Computed values

crystal  space group  system  theory  remark  result
bixbyite yttrium(III) oxide  -  zinc–vacancy complex (Zn_Y–V_Y), in the lowest form on its migration path  PBEsol  the pair may not be bound; a rival form or path lies close; not checked against measurements  lowest of the three principal elastic dipole components, charge -4, Fermi level pinned to the VBM (positive = lattice dilation) 6.8 eV; median eigenvalue of P_ij for q = -4 and E_F = E_v (positive = lattice expansion) 10.2 eV; P_1 in the -4 charge state for E_F = E_v (elastic dipole principal values ordered P_1 ≥ P_2 ≥ P_3, positive for dilatation of the crystal) 17.6 eV
baddeleyite-type hafnium dioxide  -  sulfur–tungsten complex (S_O–W_Hf), in its lowest form at each charge  r2SCAN  not checked against measurements  lowest of the three principal elastic dipole components, charge +2, Fermi level pinned to the VBM (positive = lattice dilation) -7.3 eV; median eigenvalue of P_ij for q = +2 and E_F = E_v (positive = lattice expansion) 0.3 eV; P_1 in the +2 charge state for E_F = E_v (elastic dipole principal values ordered P_1 ≥ P_2 ≥ P_3, positive for dilatation of the crystal) 15.6 eV
sapphire (aluminium oxide)  -  germanium–zirconium complex (Ge_Al–Zr_Al), in its lowest form at each charge  r2SCAN  not checked against measurements  lowest of the three principal elastic dipole components, charge -2, Fermi level pinned to the VBM (positive = lattice dilation) 16.4 eV; median eigenvalue of P_ij for q = -2 and E_F = E_v (positive = lattice expansion) 62.3 eV; P_1 in the -2 charge state for E_F = E_v (elastic dipole principal values ordered P_1 ≥ P_2 ≥ P_3, positive for dilatation of the crystal) 62.3 eV
4H-carborundum  P6₃mc  titanium–fluorine complex (Ti_Si–Fᵢ), in its lowest form at each charge  DD-r2SCAN  not checked against measurements  lowest of the three principal elastic dipole components, charge -1, Fermi level pinned to the VBM (positive = lattice dilation) 18.8 eV; median eigenvalue of P_ij for q = -1 and E_F = E_v (positive = lattice expansion) 19.9 eV; P_1 in the -1 charge state for E_F = E_v (elastic dipole principal values ordered P_1 ≥ P_2 ≥ P_3, positive for dilatation of the crystal) 23.1 eV